DFT results

Formula  Space group  Theory  Remark  Result
Rh6Zn3Al2Ga  Cmmm  PET-OMat-S (machine-learned potential)  -  Voigt–Reuss–Hill shear modulus 87.84 GPa; VRH-averaged elastic modulus E 225.9 GPa; Poisson's ratio (Hill) 0.286; isotropic aggregate V_P 5.564 km/s; v_t (polycrystal) 3.046 km/s; θ_D from the mean sound velocity 422.6 K
CuAl3As2Se2  P-4m2  PET-OMat-S (machine-learned potential)  -  Voigt–Reuss–Hill shear modulus 34.04 GPa; VRH-averaged elastic modulus E 87.01 GPa; C11 120.1 GPa; C12 27.60 GPa; C13 49.66 GPa; C33 93.55 GPa
BaPbI  R-3m  rev-vdW-DF2  -  Voigt–Reuss–Hill shear modulus 7.81 GPa; VRH-averaged elastic modulus E 20.40 GPa; C11 34.20 GPa; C12 18.02 GPa; C13 12.36 GPa; C33 17.57 GPa
BaHfS3  R-3  MACE-MPA-0 (machine-learned potential)  -  Voigt–Reuss–Hill shear modulus 19.04 GPa; VRH-averaged elastic modulus E 50.53 GPa; C11 92.64 GPa; C12 51.88 GPa; C13 25.37 GPa; C33 64.62 GPa
ScAl2Ga6  P6/mmm  MACE-MPA-0 (machine-learned potential)  doubtful: it relaxed to a cell whose proportions differ from the given one's by over 8%  Voigt–Reuss–Hill shear modulus 8.61 GPa; VRH-averaged elastic modulus E 24.72 GPa; C11 80.05 GPa; C12 76.60 GPa; C13 44.97 GPa; C33 88.49 GPa
NbWCo6  P-3m1  PET-OMat-S (machine-learned potential)  -  Voigt–Reuss–Hill shear modulus 124.0 GPa; VRH-averaged elastic modulus E 316.7 GPa; C11 419.8 GPa; C12 168.1 GPa; C13 128.1 GPa; C33 440.4 GPa
Zn3N2  R-3c  PET-MAD-S 1.6 (machine-learned potential)  -  Voigt–Reuss–Hill shear modulus 49.40 GPa; VRH-averaged elastic modulus E 133.8 GPa; C11 264.4 GPa; C12 116.5 GPa; C13 109.6 GPa; C33 195.8 GPa
Ti4RuPd  P4/mmm  MACE-MPA-0 (machine-learned potential)  -  Voigt–Reuss–Hill shear modulus 64.54 GPa; VRH-averaged elastic modulus E 171.6 GPa; C11 275.5 GPa; C12 105.8 GPa; C13 129.2 GPa; C33 232.7 GPa
TaPt7  C2/m  GFN1-xTB (tight binding)  -  Voigt–Reuss–Hill shear modulus 44.10 GPa; VRH-averaged elastic modulus E 123.2 GPa; Poisson's ratio (Hill) 0.397; isotropic aggregate V_P 3.650 km/s; v_t (polycrystal) 1.510 km/s; θ_D from the mean sound velocity 199.4 K
Au2InSn  R-3m  MACE-MPA-0 (machine-learned potential)  doubtful: it relaxed to a cell whose proportions differ from the given one's by over 8%  Voigt–Reuss–Hill shear modulus 8.84 GPa; VRH-averaged elastic modulus E 25.16 GPa; energy relative to the Pmmn phase 51.32 meV per atom; Poisson's ratio (Hill) 0.424; isotropic aggregate V_P 2.474 km/s; v_t (polycrystal) 0.901 km/s
RbKNaSb  P63mc  PET-MAD-S 1.6+D3(BJ) (machine-learned potential)  -  Voigt–Reuss–Hill shear modulus 9.82 GPa; VRH-averaged elastic modulus E 23.91 GPa; energy relative to the P-3m1 phase 4.60 meV per atom; Poisson's ratio (Hill) 0.218; isotropic aggregate V_P 3.066 km/s; v_t (polycrystal) 1.841 km/s
Ti3Co2PtSi3  Cm  PET-OMat-S (machine-learned potential)  -  Voigt–Reuss–Hill shear modulus 61.29 GPa; VRH-averaged elastic modulus E 161.3 GPa; Poisson's ratio (Hill) 0.315; isotropic aggregate V_P 5.837 km/s; v_t (polycrystal) 3.031 km/s; θ_D from the mean sound velocity 409.9 K
MgZnHg2Te4  I-42m  PET-MAD-S 1.6+D3(BJ) (machine-learned potential)  -  Voigt–Reuss–Hill shear modulus 15.19 GPa; VRH-averaged elastic modulus E 40.74 GPa; C11 55.61 GPa; C12 36.45 GPa; C13 37.04 GPa; C33 52.34 GPa
Fe2CoGe  P4/mmm  HSE  doubtful  Voigt–Reuss–Hill shear modulus 71.64 GPa; VRH-averaged elastic modulus E 181.9 GPa; C11 182.7 GPa; C12 101.5 GPa; C13 99.89 GPa; C33 218.2 GPa
W6Ru7  R-3m  PET-OMat-S (machine-learned potential)  -  Voigt–Reuss–Hill shear modulus 58.89 GPa; VRH-averaged elastic modulus E 165.2 GPa; C11 395.4 GPa; C12 242.1 GPa; C13 201.5 GPa; C33 461.5 GPa
HgZn6Te7  R3m  Stillinger-Weber (force field)  -  Voigt–Reuss–Hill shear modulus 18.98 GPa; VRH-averaged elastic modulus E 50.54 GPa; C11 78.46 GPa; C12 37.70 GPa; C13 34.82 GPa; C33 77.62 GPa
Ru10CuPd  P-6m2  MACE-MPA-0 (machine-learned potential)  -  Voigt–Reuss–Hill shear modulus 154.0 GPa; VRH-averaged elastic modulus E 392.5 GPa; C11 552.3 GPa; C12 180.6 GPa; C13 166.6 GPa; C33 485.8 GPa
LiAgSc2Se4  I-4  r²SCAN  -  Voigt–Reuss–Hill shear modulus 9.32 GPa; VRH-averaged elastic modulus E 25.93 GPa; C11 46.39 GPa; C12 34.22 GPa; C13 36.84 GPa
ZnPb4S3Se2  I4/mmm  GGA-PBEsol  -  Voigt–Reuss–Hill shear modulus 15.52 GPa; VRH-averaged elastic modulus E 41.42 GPa; C11 79.54 GPa; C12 44.08 GPa; C13 9.36 GPa
Mo2Ru5  R-3m  PET-OMAD-S (machine-learned potential)  -  Voigt–Reuss–Hill shear modulus 128.4 GPa; VRH-averaged elastic modulus E 336.4 GPa; C11 496.0 GPa; C12 212.3 GPa; C13 170.2 GPa; C33 557.4 GPa
Sc6TeO4  C2/m  MACE-MPA-0 (machine-learned potential)  -  Voigt–Reuss–Hill shear modulus 32.04 GPa; VRH-averaged elastic modulus E 87.65 GPa; Poisson's ratio (Hill) 0.368; isotropic aggregate V_P 5.662 km/s; v_t (polycrystal) 2.591 km/s; θ_D from the mean sound velocity 355.8 K
InAl3BP5  Cm  MACE-MPA-0 (machine-learned potential)  -  Voigt–Reuss–Hill shear modulus 39.13 GPa; VRH-averaged elastic modulus E 102.1 GPa; Poisson's ratio (Hill) 0.304; Vickers hardness (empirical model) 5.908 GPa; isotropic aggregate V_P 6.777 km/s; v_t (polycrystal) 3.593 km/s
Cs2ZnGeSe4  P4/nbm  SevenNet-0 (machine-learned potential)  -  Voigt–Reuss–Hill shear modulus 7.31 GPa; VRH-averaged elastic modulus E 19.43 GPa; C11 28.32 GPa; C12 12.99 GPa; C13 7.72 GPa; C33 64.27 GPa
V5WFe4  P4/mmm  rVV10  -  Voigt–Reuss–Hill shear modulus 69.97 GPa; VRH-averaged elastic modulus E 189.0 GPa; C11 306.7 GPa; C12 175.9 GPa; C13 153.0 GPa; C33 315.6 GPa